| Crystal | Space group | System | Functional | Remark | Result |
|---|---|---|---|---|---|
| Mo$_{2}$GaC | R3m | - | r2SCAN meta-GGA | - | formation energy from the elements -0.2 eV/atom |
| Fr4RbBr5 | Immm | (010) surface, 10.9 Å film | r2SCAN meta-GGA | - | electron affinity 1.3 eV |
| BaIr$_{4}$Ge$_{6}$(001) | I-42m | film thickness 13.4 Å | DFT (PBEsol) | - | density of states within about 0.2 eV of the Fermi energy 0.426 states/eV per atom |
| Sr$_{2}$CaBN$_{3}$(110) | P4/mmm | film thickness 10.4 Å | rev-vdW-DF2 | - | valence band maximum below the vacuum level 2.8 eV |
| Cs$_{2}$Cu$_{2}$SSe(010) | Amm2 | film thickness 5.4 Å | HSE12s | - | electron affinity 0.8 eV |
| In4AlN5 | I-4m2 | - | DFT (PBEsol) | - | volume per atom 14 Å^3/atom |
| Zr$_{5}$TiGa$_{2}$C$_{2}$ | Amm2 | - | HSE06 hybrid DFT | - | computed band-gap energy 0.0 eV |
| Fe$_{7}$Ga$_{3}$(110) | C2/m | film thickness 10.5 Å | BEEF-vdW | doubtful: it includes the strain energy of another functional's geometry | γ$_{surf}$ 2.1 J/m2 |